rhombohedral Bi6TeO12 (space group R-3, rhombohedral), temperature: 300 by Boltzmann equation in PET-MAD, on a structure that the potential relaxed and DFT didn't -> off-diagonal fraction κOD/κL at 300 K (phonon Boltzmann transport, MLFF) 16.34 %, four-phonon scattering fraction for heat-carrying phonons at 300 K (BTE, MLIP) 9.6 %, phonon mean free path at which the normalized cumulative κL reaches 0.5 (BTE with an MLFF, T = 300 K) 21.5 nm, κ_lat (a axis, 300 K, MLIP-BTE) 1.72 W/m·K, κ_lat along the b axis at 300 K from the phonon Boltzmann equation with a machine-learned potential 1.72 W/m·K, κph ∥ c (300 K, BTE, ML potential) 3.37 W/m·K
Sr2PbSi3O9 (space group P-1), temperature: 300 by Boltzmann equation in PET-MAD, on a structure that the potential relaxed and DFT didn't -> off-diagonal fraction κOD/κL at 300 K (phonon Boltzmann transport, MLFF) 20.98 %, four-phonon scattering fraction for heat-carrying phonons at 300 K (BTE, MLIP) 6.2 %, phonon mean free path at which the normalized cumulative κL reaches 0.5 (BTE with an MLFF, T = 300 K) 12.7 nm, κ_lat (a axis, 300 K, MLIP-BTE) 1.64 W/m·K, κ_lat along the b axis at 300 K from the phonon Boltzmann equation with a machine-learned potential 1.08 W/m·K, κph ∥ c (300 K, BTE, ML potential) 1.30 W/m·K
rhombohedral ordered Cd0.5Zn0.5S (space group R3m, rhombohedral), temperature: 300 by Boltzmann equation in PET-MAD, on a structure that the potential relaxed and DFT didn't -> off-diagonal fraction κOD/κL at 300 K (phonon Boltzmann transport, MLFF) 1.13 %, four-phonon scattering fraction for heat-carrying phonons at 300 K (BTE, MLIP) 21.9 %, phonon mean free path at which the normalized cumulative κL reaches 0.5 (BTE with an MLFF, T = 300 K) 83.7 nm, κ_lat (a axis, 300 K, MLIP-BTE) 9.28 W/m·K, κ_lat along the b axis at 300 K from the phonon Boltzmann equation with a machine-learned potential 9.28 W/m·K, κph ∥ c (300 K, BTE, ML potential) 8.79 W/m·K
rhombohedral Cs2Hg3NiO6 (space group R-3, rhombohedral), temperature: 300 by Boltzmann equation in PET-MAD, on a structure that the potential relaxed and DFT didn't -> off-diagonal fraction κOD/κL at 300 K (phonon Boltzmann transport, MLFF) 10.05 %, four-phonon scattering fraction for heat-carrying phonons at 300 K (BTE, MLIP) 13.1 %, phonon mean free path at which the normalized cumulative κL reaches 0.5 (BTE with an MLFF, T = 300 K) 14.3 nm, κ_lat (a axis, 300 K, MLIP-BTE) 1.16 W/m·K, κ_lat along the b axis at 300 K from the phonon Boltzmann equation with a machine-learned potential 1.16 W/m·K, κph ∥ c (300 K, BTE, ML potential) 2.33 W/m·K